DFT results

## rhombohedral Sn2CdMgO6 (space group R3)
HSE results
volume: 12.1 Å3/atom

## rhombohedral AlZnSbTe (space group R3m)
HSE results
calculated bandgap energy: 2.01 eV

## tetragonal Ga2CrV (space group I4/mmm)
GGA-PBEsol results
net spin moment: 0.00 μB/atom

## cubic Mn3LiTe4 (space group Pm-3m), double counting: following, bands: r2scan, kelvin: 600, wavelength: 5000
r2SCAN+DMFT at 600 K with no U on the anions results
energy gap of the paramagnetic phase in the DMFT optical-response calculation: 0.0 eV
DMFT-calculated reflectivity R at λ = 5000 nm: 77 %
DMFT-calculated linear absorption coefficient for 5000 nm light: 18.7 per μm
DMFT optical conductivity integrated up to 0.5 eV, normalized to the band-structure value: 44 %
fraction of incident solar energy absorbed by the flat metal surface in DMFT: 72 %
T_vis of a 10 nm metal film from DMFT: 68 %

## cubic W2Y3Li3O12 (space group Ia-3d)
r²SCAN results
bulk modulus K: 143 GPa

## trigonal BeScAsS (space group P3m1)
G0W0 with spin-orbit coupling results
calculated bandgap energy: 1.32 eV

## orthorhombic Pd4Si (space group Cmmm)
r²SCAN results
G: 57 GPa
modulus of elasticity in tension: 154 GPa
experimental value: Pd4Si (amorphous): shear modulus 35.5 GPa (293 K), Young's modulus 87.9 GPa (298 K, pulse-echo)

## monoclinic GaCuOS (space group P21/c)
r2SCAN+rVV10 results
mass per unit volume: 4.58 g cm⁻³
decomposition energy (negative if stable): 114 meV atom⁻¹
energy of cohesion: 4.35 eV per atom

## AgHg2AlTe4 (space group Pc), temperature: 300, bands: hse06, carriers: electrons, doping: 19
strained cells' stresses (r2SCAN+rVV10) results
longitudinal modulus used as AMSET input: 65 GPa

## rhombohedral VGa3O7 (space group R3m)
HSE results
calculated minimum vertical gap between the valence and conduction bands: 5.02 eV
calculated E_g^SOC: 4.99 eV

## 3R-GaSe
r2SCAN, static, by perturbation theory results
static Kurtz–Perry effective NLO coefficient d_KP: 21.12 pm/V
max. static d_eff (all polarizations parallel): 30.61 pm/V

## orthorhombic AlPtNaO4 (space group Imma)
r²SCAN results
mass per unit volume: 6.60 g cm⁻³
decomposition energy (negative if stable): -9 meV atom⁻¹
energy of cohesion: 5.00 eV per atom